Task: estimate the r2SCAN result for the (011) facet of Ca4Ga2PaTaO12 in P-1.
Answer: γ_surf 1.18 J/m2

Q: What does r2SCAN give for the (0001) facet of FeV3N4 in P-6m2?
A: The γ_surf is 2.19 J/m2.

Q: What does r2SCAN give for the (101) facet of AgBiF4 in I41/amd?
A: The γ_surf is 0.44 J/m2.

Q: What does r2SCAN give for the (011) facet of MnFe in Pmma (remark: perhaps lowered by a distortion)?
A: The γ_surf is 1.74 J/m2.

Task: estimate the r2SCAN result for the (100) facet of Hf8C2O in C2/m.
Answer: γ_surf 2.13 J/m2

Task: estimate the r2SCAN result for the (311) surface of MnRh2Ir2Ga3 in F-43m.
Answer: γ_surf 2.18 J/m2

Task: estimate the r2SCAN result for the (010) facet of YPt2Cu7Au3 in Imm2.
Answer: γ_surf 1.34 J/m2

Q: What does PBEsol give for the (0001) facet of AgHf8C4Br8 in P-3m1?
A: The γ_surf is 0.09 J/m2.

Task: estimate the r2SCAN result for the (11-1) facet of monoclinic Lu4Al2O9.
Answer: γ_surf 1.43 J/m2

Task: estimate the r2SCAN result for the (10-11) surface of HfTi2AlC2 in P63/mmc.
Answer: γ_surf 2.28 J/m2

Q: What does r2SCAN give for the (100) facet of CuHgTeBr in Pmma?
A: The γ_surf is 0.22 J/m2.

Q: What does r2SCAN give for the (20-1) facet of Al2SiO5 in C2/m?
A: The γ_surf is 0.97 J/m2.

Q: What does r2SCAN give for the (110) facet of La3Bi5O12 in I-43m?
A: The γ_surf is 0.75 J/m2.

Task: estimate the r2SCAN result for the (121) facet of W2Mo2C3 in Pmn21.
Answer: γ_surf 3.09 J/m2

Q: What does r2SCAN give for the (11-20) surface of Cd(NH3)F2 in R3m?
A: The γ_surf is 0.28 J/m2.

Task: estimate the LDA result for the (001) facet of ordered W0.5Mo0.5B in I41md.
Answer: γ_surf 3.28 J/m2

Task: estimate the r²SCAN+rVV10 result for the (010) surface of CuInZrS3 in Cmcm.
Answer: γ_surf 0.33 J/m2

Q: What does r2SCAN give for the (010) facet of PbPoO3 in P21/c?
A: The γ_surf is 0.25 J/m2.

Task: estimate the r2SCAN result for the (100) facet of Hf5Au10Zn3In2 in I4/mmm (remark: perhaps lowered by a distortion).
Answer: γ_surf 1.31 J/m2

Q: What does r2SCAN give for the (201) facet of AuCO3 in Cmcm (remark: perhaps lowered by a distortion)?
A: The γ_surf is 0.11 J/m2.

Task: estimate the r2SCAN result for the (100) facet of (NH4)3MgZn4Ga2F15 in C2.
Answer: γ_surf 0.35 J/m2

Q: What does r2SCAN give for the (100) facet of Lu3Mg2GaHf2O12 in I41/acd?
A: The γ_surf is 1.53 J/m2.

Task: estimate the r2SCAN result for the (0001) facet of YGaTe in P-3m1.
Answer: γ_surf 0.04 J/m2

Q: What does r2SCAN give for the (110) facet of Li12O4ICl3 in Im-3m?
A: The γ_surf is 0.67 J/m2.